Computed values

B trapped at a vacancy of Ti in TiSi2 (space group Cmcm) (B next to 3 Si and 3 Ti, host Si displaced off the lattice sites) was studied in RPBE on rescaled r²SCAN geometries (remark: not checked against measurements), where its binding energy of interstitial B to the vacancy (positive if they attract, without zero-point energy) equals 0.81 eV and its binding energy of interstitial B to the vacancy (positive if they attract, with zero-point energy from r2SCAN) equals 0.85 eV. Within r²SCAN+rVV10, the etch step (*O)3SiF + HF(g) + HF(g) → (*O)2SiF2 + *OH + HF(g) (HF breaking the Si-O back bond, with a second HF as the proton's relay) on low-cristobalite SiO<sub>2</sub>(101) with 4.9 NH<sub>2</sub> per square nanometre (1.63 nm² cell) (remark: the surface is metastable, as it has a lower form) is found to have a change in the cell's outward dipole (after the step, with any gaseous product gone, from the surface before the step) of -0.22 e Å. the gas-phase dissociative electron attachment e⁻ + SbCl2(NHtBu) → SbCl(NHtBu) + Cl⁻ was studied in r²SCAN-D4//ωB97X-D3(BJ) (remark: not checked against measurements), where its thermochemical threshold energy at 0 K equals -0.05 eV. Within LAK on r²SCAN geometries, a Zn atom (bonded to 4 O; 3.65 Å from the defect) at an O vacancy holding one H (charge +1; as H on metal; the missing O was bonded to 2 Ga and 1 Zn; nearest metals Ga at 1.9 Å, Ga at 1.9 Å, Zn at 2.3 Å, Zn at 3.6 Å and Zn at 3.7 Å) in a-InGaZnO (In:Ga:Zn = 1:4:1) (remark: such values missed their lab check; a learned potential made the glass) is found to have a quadrupole coupling C_Q of ⁶⁷Zn of 41.7 MHz. Within LAK on r²SCAN geometries, an O atom (bonded to 2 In and 3 Zn; to 2 In and 2 Zn without the defect; 3.62 Å from the defect) at an O vacancy with one H 4.1 Å away (charge -1; as H on metal; the missing O was bonded to 2 In and 2 Zn; the metals nearest to the vacant site are Zn at 1.6 Å, In at 1.8 Å, In at 2.5 Å, In at 3.1 Å and Zn at 3.3 Å) in amorphous In-Zn oxide (In:Zn = 1:1) (remark: such values missed their lab check; a learned potential made the glass; metals trap two of the electrons, and in HSE06 such forms are almost never as stable as charge +1) is found to have a quadrupole coupling C_Q of ¹⁷O of 0.89 MHz. The reaction Si-C + HBr → Si-Br + H-C of one molecule with one Si-C bond in amorphous SiOCN with 11 at.% H (Si<sub>40</sub>O<sub>40</sub>N<sub>18</sub>C<sub>10</sub>H<sub>14</sub> model) (at one 2.03 Å bond picked for a low transition state, with the attacked Si bonded to 1 O, 1 N and 2 C, and the leaving C to 4 Si at angles of 99°, 115° and 116° to the bond) was studied in r²SCAN+rVV10 (remark: the glass is a bond-switching model), where its zero-point correction to the energy of the molecule beside the bond before it reacts (relative to the free gas and the empty glass) equals 0.04 eV and its zero-point correction to the reaction energy (from the free gas and the empty glass) equals 0.17 eV. Within r²SCAN+rVV10, a freestanding (100)-oriented nonpolar Pbcn Hf<sub>0.5</sub>Zr<sub>0.5</sub>O<sub>2</sub> thin film with a thickness of 6 cation layers (indexed on a 4.9 × 5.7 × 5.2 Å cell, Hf and Zr in alternate planes, with 1 × (O replaced by NH) on each face per 30 Å² cell) (remark: not checked against measurements; it may have no barrier to the lower form; sensitive to the arrangement of H; only metastable; the k-mesh can miss a band edge) is found to have an ionisation energy (mean of both faces) of 6.14 eV, an electron affinity (mean of both faces) of 2.24 eV and a calculated band gap (counting any surface states) of 3.91 eV. Within DFT (r2SCAN), a pair made of a substitutional In impurity at the Zn site and a vacancy on the Zn sublattice in sphalerite (ZnS) (in the lowest form on its migration path) (remark: a rival form or path lies close; not checked against measurements) is found to have a relaxation volume (charge -1, Fermi level at the valence band top) of 0.9 Å³ and a relaxation volume (charge -1, Fermi level at the conduction band bottom) of -8.4 Å³. Within r²SCAN+rVV10//rev-vdW-DF2, the elementary step hfac* + N<sub>2</sub>H<sub>4</sub>* → H(hfac)* + NH<sub>2</sub>NH* over Ir(100) (Hhfac: hexafluoroacetylacetone (enol), hfac: hexafluoroacetylacetonate) (remark: the same calculation in rev-vdW-DF2 missed its lab check) is found to have an activation barrier from the separately adsorbed reactants of 0.36 eV. Within DD-r²SCAN + one-dimensional multiphonon theory with HSE06 coupling, a pair made of a substitutional In impurity at the Hf site and a H interstitial defect in monoclinic HfO<sub>2</sub> (net spin 0 μB at charge 0 and 1 μB at charge -1) (remark: one charge is never the lowest (negative U); from an extrapolated curve; such values missed their lab check badly, and real capture can be far faster) is found to have a direct multiphonon capture cross-section at 300 K (electron capture at charge 0) of 5.7e-15 cm². AbbA/CaB-stacked PtSSe over GaS (Se, Pt and S planes from the bottom up) (sites lettered from the bottom, anions in capitals, strained to a common lattice) was studied in DFT (LDA) (remark: not checked against measurements), where its valence band maximum relative to the vacuum above equals -6.443 eV and its conduction band minimum relative to the vacuum above equals -5.008 eV. the reactant complex of the gas-phase protolysis SiH(N(CH3)2)(OH)2 + H2O → Si(N(CH3)2)(OH)3 + H2 (singlet) was studied in PW6B95-D3(BJ)//ωB97X-D3(BJ) (remark: not checked against measurements), where its enthalpy at 298 K relative to the separated reactants equals -27.0 kJ/mol. Pca2₁ HfO<sub>2</sub> with 6.25% Sc on cation sites, compensated by vacancies on 1.56% of O sites ((111) film at +1% biaxial strain, one quasi-random Hf30Sc2O63 cell, uniform polarization reversal with the polar and spacer layers swapping roles) was studied in r²SCAN+rVV10 (remark: not checked against measurements), where its energy of the reversed state relative to the start, with the dopants left in place equals 8.7 meV per formula unit, its spontaneous polarization (half the charge switched along c) equals 47.7 μC/cm² and its spontaneous polarization (normal to the film) equals 27.4 μC/cm². a 4-atom Mn cluster on Ti(0001) (lowest form found, unreacted with the surface) was studied in DFT-PBEsol (remark: the same calculation in r2SCAN+rVV10 missed its lab check; includes a change of the slab's own moment; rests on an intact structure that is metastable against reacting with the surface; the program warned about an electronic state; the slab's magnetism may be an artefact; its magnetic state differs between methods), where its binding energy per atom against isolated adatoms (positive if bound) equals 0.26 eV, its energy to detach one atom as an isolated adatom equals 0.23 eV, its binding energy per atom against free atoms (positive if bound) equals 3.95 eV and its energy to split into adsorbed clusters of 2 and 2 atoms equals 0.61 eV. Within DFT-PBEsol, the band of the bend of NH bonded to two Si (the highest in wavenumber of 3 such; one mode per cell) at the reacting site after the step N-HfCl3* + NH3 → N-HfCl2(NH2)* + HCl (earlier: HfCl4 binds at N-H and loses Cl as HCl) on NH<sub>2</sub>/NH-terminated β-Si<sub>3</sub>N<sub>4</sub>(0001) (6.0 NH<sub>2</sub> nm⁻², 6.0 NH nm⁻²) (1.5 nm² cell) (remark: not checked against measurements; the product may have lower forms) is found to have an infrared intensity (per cell, field normal to the surface) of 0.3 km/mol. The recoil ejection of Sn from the surface of bare rutile SnO2(110) (kick along the outward normal to the Sn atom, which has 5 Sn-O bonds to the surface and lies 1.59 Å below the highest atom, 1.29 nm² cell at 0 K) was studied in r²SCAN+rVV10 on r²SCAN geometries (remark: not checked against measurements), where its frozen-atom removal energy (to take neutral Sn far away with every atom frozen) equals 15.23 eV. An O atom (bonded to 3 In; 3.34 Å from the defect) at an O vacancy with one H 3.3 Å away (charge -1; as H on metal; the missing O was bonded to 3 In and 1 Zn; the metals nearest to the vacant site are In at 1.8 Å, In at 1.9 Å, In at 2.0 Å, In at 3.4 Å and In at 3.5 Å) in amorphous ternary oxide containing indium and zinc in a mole ratio of 2 to 1 was studied in DFT (r2SCAN) (remark: not checked against measurements; a learned potential made the glass; metals trap two of the electrons, and in HSE06 such forms are almost never as stable as charge +1; without the cell's charged background, about 0.2 eV higher per unit of positive charge; with the core hole its sign may differ), where its initial-state O 1s binding-energy shift (relative to its element's mean in the defect-free film) equals -0.72 eV and its initial-state O 1s binding-energy shift (relative to the same atom without the defect) equals -0.20 eV. Within hybrid DFT (HSE06), an interfacial N dangling bond backed by two Ga and one Al, with F added, in SiO<sub>2</sub> on the polar faces of Al<sub>0.25</sub>Ga<sub>0.75</sub>N (1.1 Å into the Al0.25Ga0.75N from interface 2, the N face, (000-1), of Al0.25Ga0.75N against SiO2) (remark: one site in one model; the passivant doesn't stay bonded at the defect; the defect moves or rebonds away from this site; this method missed its lab check) is found to have an isotropic N-14 hyperfine coupling of the atom with the most spin (charge state -1) of 32.3 MHz. cobalt interstitial in amorphous La<sub>2</sub>Hf<sub>2</sub>O<sub>7</sub> (charge 0, mean over cells) was studied in DFT (r2SCAN) (remark: a learned potential made the glass), where its Bader charge of Co (at the transition state of migration) equals 0.33 e, its net spin moment (at the transition state of migration) equals 1 μB, its distance from Co to its nearest atom (at the transition state of migration) equals 1.96 Å and its strain energy of the glass (at the transition state of migration) equals 0.75 eV. SiH3Cl adsorbed on Ni/Si-terminated NiSi(111) precovered with 0.6 iPr-dad per nm² (1.54 nm² cell, iPr-dad: 1,4-diisopropyl-1,4-diazabutadiene) was studied in rev-vdW-DF2 (remark: this method missed its lab check on clean surfaces; an adsorbed state may be short-lived; the clean surface's cell may differ in width), where its change in adsorption energy from the clean surface (positive if weaker) equals -0.03 eV. Within HISS, Ga_Al defect near the interface between amorphous Al<sub>2</sub>O<sub>3</sub> and the amorphous InGa<sub>3</sub>Zn<sub>2</sub>O<sub>8</sub> beneath it (2.0 Å into the amorphous Al2O3 from interface 2, at a site bonded to 4 O) (remark: one site in one model; shallow levels aren't counted) is found to have a stable charge with the Fermi level at the VBM of amorphous InGa3Zn2O8 of 1 e and a stable charge with the Fermi level at the CBM of amorphous InGa3Zn2O8 of 0.00 e. Within HSE06-D3(BJ)//r²SCAN+rVV10 with a ωB97M-V cluster correction, the etch step F(g) → F (on the site's own Ge), with the surface's Ge-Ge parted (the first reaction of F• near the Ge-Ge back bond of (*Ge)(*GeF)GeF2; once the site has reacted with 1 F2) on F-terminated Ge(110) with one F per top-layer Ge atom (1.36 nm² cell) (remark: not checked against measurements) is found to have a reaction energy (from the separated reactants to the product) of -3.22 eV. Within r²SCAN+rVV10//rev-vdW-DF2, CH<sub>2</sub>CHNCH(a) → CHCHNCH(a) + H(a) on the Al-terminated (100) face of NiAl (remark: the same calculation in rev-vdW-DF2 missed its lab check) is found to have an activation barrier from the adsorbed reactant of 0.86 eV. fluorite PtAl2(110) with 8.1 O atoms per nm², deposited at random and annealed (mean of 2 samples, 148 Å² surface cell) was studied in LAK + Boltzmann transport (remark: the same calculation in r2SCAN missed its lab check on pure metals), where its diffuseness 1 - p of electron scattering (share of drift momentum lost, 0 if specular) equals 0.847, its added resistivity times thickness per surface of a thick film (averaged over current directions) equals 12.33 μΩ cm nm, its added resistivity times thickness per surface of a thick film (current along [1-10]) equals 11.23 μΩ cm nm and its added resistivity times thickness per surface of a thick film (current along [001]) equals 13.42 μΩ cm nm.